Sr4Sm4Ga3AlO16 (P1, No. 1), (01-1) surface by band alignment in G0W0 (on r2SCAN's bands) (remark: about 0.7 eV less on a face of like energy; 4f levels left out) -> E_CBM − E_CBM(CdTe) for the most stable facet in G₀W₀ 3.51 eV